Computed values

At the HISS level, the KGaPo$_{2}$ (1 0 1) surface in #140 (11.0 Å thick film) shows an ionization potential of 5.11 eV.

According to r2SCAN, the Cs$_{2}$Rb$_{2}$HgBi$_{2}$ (11$\bar{2}$0) surface in #166 (6.4 Å thick film) has an ionization potential of 1.98 eV.